Simulation summary

Compound & Symmetry & System & Method & Remark & Result \\
\hline
LiF(100) & - & ligand transfer F* + Hacac → acac* + HF, which hands acac to a top Li atom (originally bonded to 5 F), 1.18 nm² cell & ωB97M-V//r2SCAN+rVV10 & not checked against measurements; includes a rearrangement after desorption; other bonds change too; the ligand ends on another atom & desorption energy of the gaseous product -0.35 eV \\
tantalum & Im$\bar{3}$m, cubic & one phosphorus atom captured by a single vacancy, P next to 14 Ta, including the vacancy's formation, P taken from PH3 with release of H2 & r2SCAN & not checked against measurements & solution energy (without zero-point energy) -0.57 eV; solution energy (with zero-point energy) -0.79 eV \\
wet-chemical oxidation of the Ge-Ge bond in a GeH(OH)$_{2}$-GeH$_{3}$ cluster representing germanium by aqueous ClO⁻ & - & 3 further explicit waters, etchant at 1 mol/L, multistep oxidation & ωB97M-V/SMD//B3LYP-D4 & this method missed its lab check; only the oxidant's O transfer was searched, and its Cl transfer may be much faster; ωB97M-V's barriers for Ge and SiGe are far above those from measured etch rates & gas-phase electronic part of the Gibbs energy barrier at 25 °C -62.5 kJ/mol; continuum solvation part of the Gibbs energy barrier at 25 °C 74.3 kJ/mol; zero-point part of the Gibbs energy barrier at 25 °C 13.7 kJ/mol; thermal enthalpy part of the Gibbs energy barrier at 25 °C -4.7 kJ/mol; entropic (-TΔS) part of the Gibbs energy barrier at 25 °C 66.7 kJ/mol \\
unpassivated (10$\bar{1}$0) face of wurtzite ZnO & - & ordered monolayer of the thiol C12H10S (R-SH → RS* + H*, R = biphenyl-4-yl, H* on a surface anion) & optB88-vdW on rev-vdW-DF2 geometries & not checked against measurements; a small difference, which magnifies errors & reaction energy per added molecule (on going from 2.39 to 2.98 per nm², negative if favourable) -3.3 eV; reaction energy per added molecule (on going from 2.98 to 3.98 per nm², negative if favourable) -2.5 eV \\
amorphous mixed oxide of indium, gallium and zinc in the atomic proportions 2:1:2 & - & defect-free, quenched sample 5 & HSE06 ΔSCF on r2SCAN geometries & such values missed their lab check; a learned potential made the glass & change in the mean binding-energy difference O 1s less In 3d (relative to crystalline In2O3) 0.02 eV; change in the mean binding-energy difference O 1s less Ga 2p (relative to crystalline β-Ga2O3) -0.37 eV; change in the mean binding-energy difference O 1s less Zn 2p (relative to crystalline ZnO) -0.36 eV \\
amorphous Al$_{2}$O$_{3}$ with 7.2 OH groups/nm² & - & Ru atom (in a molecule with no bond to the surface; bonded to 10 C) of intact adsorbed (2,4-dimethylpentadienyl)(ethylcyclopentadienyl)ruthenium, coverage 0.90 per nm² & r2SCAN on r2SCAN+rVV10 geometries & one small patch, and a learned potential made the glass; the surface is metastable, as it has a lower form & Bader charge of Ru (ground state) 0.62 e; Bader charge of Ru (with the core hole, counting its charge) 0.35 e; adsorbate's gain of Bader electrons with the core hole (which overstates the charge transfer) 0.07 \\
monoclinic HfO2 & P21/c & N on O's site next to Ta on Hf's site, on the O site with 3 Hf neighbours at a mean 2.08 Å, net spin 1 μB at charge +3 and 0 μB at charge +2, in a metastable form at charge +3 & HISS + one-dimensional multiphonon theory with HSE06 coupling & one charge is never the lowest (negative U); the pair isn't bound at some charges; the host also self-traps holes; the repulsion is overstated; such values missed their lab check badly, and real capture can be far faster & direct multiphonon capture cross-section at 300 K (hole capture at charge +2) 1.8e-20 cm² \\
shorted capacitor of monoclinic (P21/c) ZrO2 (001) between Ni(001) electrodes & - & 8 cation planes thick, clamped to the polar phase's lattice, twofold axis a along the polar phase's long axis, fcc Ni strained to fit the film, abrupt single-domain model, at the narrower of its two interfaces & r2SCAN+rVV10 & not checked against measurements & areal density of contacts from the film's O to the electrode's Ni 11.3 per nm²; shortest length of contacts from the film's O to the electrode's Ni 1.92 Å; mean length of contacts from the film's O to the electrode's Ni 1.96 Å; areal density of contacts from the film's Zr to the electrode's Ni 30.0 per nm²; shortest length of contacts from the film's Zr to the electrode's Ni 2.60 Å; mean length of contacts from the film's Zr to the electrode's Ni 3.20 Å \\
α-quartz silica & P3$_{2}$21, trigonal & complex formed by a F-on-O substitution and a Hf-on-Si substitution, net spin 1 μB at charge 0 and 0 μB at charge -1, in a metastable form at charge 0 & HISS & one charge is never the lowest (negative U); it has rearranged away from the named sites & mass-weighted displacement ΔQ between the charge states (0/-1) 8.98 amu^½ Å; largest displacement of an atom between the charge states (0/-1) 1.24 Å \\
CaTiO$_{3}$-based perovskite alloy with 1 Na on the Ca sublattice and 1 Ta on the Ti sublattice per 8 formula units & - & one quasi-random cell, stress-free, space group P1, pseudocubic axes a ≤ b ≤ c & PBEsol on r2SCAN+rVV10 geometries & this method missed its lab check & optical permittivity along a 6.05; optical permittivity along b 6.01; optical permittivity along c 5.95 \\
clean GaN(10$\bar{1}$0) surface & - & C atom (bonded to O, and to N and Ga of the surface) of intact adsorbed CO, coverage 1.01 per nm² & HSE06 ΔSCF on r2SCAN+rVV10 geometries & its lab check passed, but had no case like this & core-level C 1s binding energy (from the vacuum level of the adsorbate-free surface, calibrated to one measured line) 291.57 eV \\
yttrium & P6$_{3}$/mmc, hexagonal & cleavage fracture on (01$\bar{1}$2) planes, cut between atomic planes 1.42 Å apart & RPBE on rescaled r2SCAN geometries & not checked against measurements & relaxed work of separation (both faces together, in the 1×1 cell) 1.886 J/m²; rigid work of separation (both faces together, unrelaxed) 1.971 J/m²; peak traction (in rigid separation, estimated at r2SCAN's peak opening) 7.91 GPa \\
a single Ga adatom on Ni(100) & - & - & transition-state theory on RPBE & the same calculation in r2SCAN+rVV10 missed its lab check on barriers & rate per path of hopping in the easiest direction (25 °C) 430000 s⁻¹; rate per path of hopping in the easiest direction (100 °C) 1.1e+07 s⁻¹; rate per path of hopping in the easiest direction (250 °C) 4.5e+08 s⁻¹; rate per path of hopping in the easiest direction (400 °C) 3.5e+09 s⁻¹ \\
hydroxyl-covered monoclinic ZrO$_{2}$($\bar{1}$11) with a bridging OH density of 4.5 × 10¹⁴ cm⁻² & - & surface Zr atom (bonded to 7 O, and to F of the adsorbate; 1.2 Å below the adsorbate-free surface's top heavy atom) beside intact adsorbed hexafluorobutadiene, coverage 0.75 per nm² & PBEsol ΔSCF on r2SCAN+rVV10 geometries & its lab check passed, but had no case like this; less sure for a transition metal in a compound & core-level Zr 3d5/2 binding-energy shift (relative to the substrate's own line) 0.55 eV \\
HCl adsorbed on Si-terminated NiSi$_{2}$(111) precovered with 15.6 Ni per nm² & - & 1.15 nm² cell & r2SCAN+rVV10//rev-vdW-DF2 & the same calculation in rev-vdW-DF2 missed its lab check on clean surfaces & adsorption energy (negative if bound) -0.51 eV \\
ordered Hf$_{0.5}$Zr$_{0.5}$O$_{2}$ & Pc, monoclinic & Pt-on-Hf substitution, polar orthorhombic phase, Hf and Zr in alternate (001) planes, charge -1, spin 1/2, about C1 symmetry, nucleus: O with 1 Pt at 2.07 Å, 2 Zr at 2.18 to 2.27 Å and 1 Hf at 2.26 Å, 2.07 Å from the atom with the most spin & HSE06 & - & principal ¹⁷O hyperfine value (smallest in size) -5.69 MHz; principal ¹⁷O hyperfine value (middle in size) -5.92 MHz; principal ¹⁷O hyperfine value (largest in size) -12.8 MHz; core-polarization part of the isotropic ¹⁷O hyperfine coupling 1.30 MHz \\
Si$_{30}$B$_{8}$O$_{72}$ model of borosilicate glass with four B for every 15 Si & - & one CO2 molecule, at one cell's lowest site, centred 2.96 Å from the nearest atom of the undisturbed glass, closest contact O to B 2.79 Å & r2SCAN on r2SCAN+rVV10 geometries & not checked against measurements; the glass is a bond-switching model & solution energy (from the free gas, negative if bound) -0.22 eV \\
single Mn adatom on a MoTe$_{2}$ monolayer & - & - & PBEsol & the same calculation in r2SCAN+rVV10 missed its lab check on barriers; a closer site of lower spin may have been missed & hopping diffusion barrier in the easiest direction 0.324 eV \\
near-surface H out-diffusion in Cu(100) & - & the most weakly bound atom of an adsorbed layer of 15.4 H atoms/nm² (9 per cell), with the others left on the surface, from its most stable site 2.15 to 4.3 Å deep to that up to 2.15 Å deep & RPBE on rescaled rev-vdW-DF2 geometries & not checked against measurements; metastable, as a structure with another adatom moved lies lower; the saddle leads to a state with another adatom moved & overall barrier (without zero-point energy) 0.20 eV \\
amorphous gallium zinc oxide with an atomic Ga:Zn ratio of 1:5 & - & Zn atom (bonded to 4 O; 3.63 Å from the defect) at an O vacancy holding one H (charge +1; as H on metal; the missing O was bonded to 5 Zn; nearest metals Zn at 1.9 Å, Zn at 2.3 Å, Zn at 2.3 Å, Zn at 2.4 Å and Zn at 2.7 Å) & r2SCAN & such values missed their lab check; a learned potential made the glass & quadrupole coupling C_Q of ⁶⁷Zn -11.1 MHz; field-gradient asymmetry η 0.60 \\
reaction Rh(CH2CHCHCH2)(Cp)* → Rh(CH2CHCCH2)(Cp)* + H* on Rh(111) precovered with 7.6 CO per nm² & - & 1.57 nm² cell & RPBE//rev-vdW-DF2 & an adsorbate's ring lies on the surface, and has nearly left its metal; the reactant is unbound in this method, so this means little & activation barrier from the adsorbed reactant 1.58 eV \\
monolayer SiGeSeTe in the SnS structure (Si, Te above, Ge, Se below) & - & uniform polarization reversal at fixed lattice, s is the path length over all atoms & r2SCAN+rVV10 & not checked against measurements & polar displacement of the metals along the armchair axis at s = 0.09 Å 0.38 Å; polar displacement of the metals along the armchair axis at s = 0.22 Å 0.29 Å; polar displacement of the metals along the armchair axis at s = 0.32 Å 0.22 Å; polar displacement of the metals along the armchair axis at s = 0.42 Å 0.13 Å; polar displacement of the metals along the armchair axis at s = 0.56 Å 0.00 Å \\
luzonite Ga$_{0.75}$Al$_{0.25}$As & - & Ta-on-Ga substitution, an ordered alloy, with the pure elements as reservoirs & HSE06 & a hybrid suits this metal reservoir poorly; not checked against measurements & formation energy with Fermi level in mid gap 2.40 eV; most stable charge with Fermi level in mid gap 0.00 e; formation energy with Fermi level at valence band top (charge +2) 1.48 eV; formation energy with Fermi level at valence band top (charge +1) 1.67 eV; formation energy with Fermi level at valence band top (charge 0) 2.40 eV \\
gas-phase abstraction Pt(CH3)2(cod) + Br → Pt(cyclo[CH2CH2CHCHCH2CHCHCH])(CH3)2 + HBr & - & cod: 1,5-cyclooctadiene & transition-state theory with Eckart tunneling on PW6B95-D3(BJ)//ωB97X-D3(BJ) & not checked against measurements & log10 of the rate constant in cm³ molecule⁻¹ s⁻¹ (100 °C, high-pressure limit) -10.4; log10 of the rate constant in cm³ molecule⁻¹ s⁻¹ (200 °C, high-pressure limit) -10.7; log10 of the rate constant in cm³ molecule⁻¹ s⁻¹ (300 °C, high-pressure limit) -10.8; log10 of the rate constant in cm³ molecule⁻¹ s⁻¹ (400 °C, high-pressure limit) -10.9 \\